[transition-state theory on rev-vdW-DF2//r2SCAN+rVV10] Ru(0001) (clean surface), reaction Ru(tmm)(CO)3 → Ru(tmm)(CO)2* + CO* (Ru(tmm)(CO)3 = tricarbonyl(trimethylenemethane)ruthenium) at a full inhibitor layer of phenylphosphonic acid (bound by PhPO3H2 → PC6H6O3* + ½ H2; 1.9 per nm²), less one molecule per cell,, A = 1.57 nm², P = 10 Pa (remark: not checked against measurements; from a constrained structure, not a true saddle; no saddle was found; with estimated vibrations): log₁₀ of the forward reaction rate per surface site (s⁻¹) at 250 °C, back reaction ignored = 4.2
[transition-state theory on optB88-vdW//r2SCAN+rVV10] bare Mo(110), reaction MoCl5 → MoCl4* + Cl* at a full inhibitor layer of phenylphosphonic acid (bound by PhPO3H2 → PC6H6O3* + ½ H2; 2.0 per nm²), less one molecule per cell,, 1.54 nm² cell, gas at 10 Pa (remark: not checked against measurements; with estimated vibrations): log₁₀ of the forward reaction rate per surface site (s⁻¹) at 400 °C, back reaction ignored = 4.1
[transition-state theory on HSE06-D3(BJ)//r2SCAN+rVV10] amorphous HfO2 with 6.7 F per nm², reaction HfCp(NMe2)3 → Hf(C5H5)(NMe2)2* + NMe2* (HfCp(NMe2)3 = (cyclopentadienyl)tris(dimethylamido)hafnium), 1.19 nm² cell, gas at 10 Pa (remark: r2SCAN+rVV10 missed its lab check on sticking probabilities; a higher saddle may lie on the way; no saddle was found; one patch of a glass that a learned potential made; the slab has a lower form): log₁₀ of the forward reaction rate per surface site (s⁻¹) at 250 °C, back reaction ignored = 4.1
[transition-state theory on optB88-vdW//r2SCAN+rVV10] amorphous MoO3 with 4.1 OH per nm² (a model of molybdenum's native oxide), carrying the product of Ru(dmbd)(CO)3 → Ru(dmbd)(CO)2* + CO, reaction Ru(dmbd)(CO)2* + H2 → RuH(dmbd)(CO)2* + H* (with that H on an atom that held the fragment), 1.46 nm² cell, gas at 10 Pa (remark: not checked against measurements; a structure isn't fully relaxed; from a constrained structure, not a true saddle; its electronic state is in doubt; one patch of a glass that a learned potential made; the adsorbed and transition states count from slightly different forms of the surface; the precursor's own reaction is doubtful; the reference surface relaxed to a lower form; with estimated vibrations): log₁₀ of the forward reaction rate per surface site (s⁻¹) at 250 °C, back reaction ignored = -4.7
[transition-state theory on r2SCAN+rVV10] bare (100) face of TiN, reaction [C2H5S2]* + MoCl5 → Cl* + [C2H5S2]MoCl4* at a full inhibitor layer of 1,2-ethanedithiol (bound by ethanedithiol → C2H5S2* + ½ H2; 3.4 per nm²), less one molecule per cell,, A = 1.78 nm², P = 10 Pa (remark: not checked against measurements; from a constrained structure, not a true saddle; no saddle was found; the reference layer relaxed to a lower form; with estimated vibrations): log₁₀ of the forward reaction rate per surface site (s⁻¹) at 400 °C, back reaction ignored = 4.1
[transition-state theory on r2SCAN+rVV10] bare Ta(110), reaction MoCl5 → MoCl4* + Cl* at a full inhibitor layer of aniline (bound by aniline → C6H6N* + ½ H2; 2.4 per nm²), 1.23 nm² cell, gas at 10 Pa (remark: not checked against measurements; the adsorbed precursor is ionized, so this holds only at about one per cell; with estimated vibrations): log₁₀ of the forward reaction rate per surface site (s⁻¹) at 400 °C, back reaction ignored = 4.1
[transition-state theory on r2SCAN+rVV10] wurtzite CoO(0001) with 5.7 bridging OH per nm² (a model of cobalt's native oxide), reaction MoCl5 → MoCl4* + Cl* at a full inhibitor layer of butanethiol (bound by BuSH + OH* → C4H9S* + H2O; 5.7 per nm²), 1.40 nm² cell, gas at 10 Pa (remark: not checked against measurements; a higher saddle may lie on the way; a surface atom is drawn up, over an unknown barrier; from a constrained structure, not a true saddle; its electronic state is in doubt; the inhibitors move aside, over an unknown barrier; the top is only an upper limit; the top may be a constrained point on the way into the layer; with estimated vibrations): log₁₀ of the forward reaction rate per surface site (s⁻¹) at 400 °C, back reaction ignored = -11.1
[transition-state theory on HSE06-D3(BJ)//r2SCAN+rVV10] non-crystalline Ta2O5 with 4.7 surface OH groups per square nanometer, reaction [C6H6N]* + MoCl5 → Cl* + [C6H6N]MoCl4* at a full inhibitor layer of aniline (bound by aniline + OH* → C6H6N* + H2O; 3.9 per nm²), A = 1.27 nm², P = 10 Pa (remark: not checked against measurements; from a constrained structure, not a true saddle; its electronic state is in doubt; one patch of a glass that a learned potential made; the adsorbed precursor is ionized, so this holds only at about one per cell; the slab has a lower form; the top may be a constrained point on the way into the layer; the top of the way in, as none of the reaction's own was located; with estimated vibrations): log₁₀ of the forward reaction rate per surface site (s⁻¹) at 400 °C, back reaction ignored = 2.0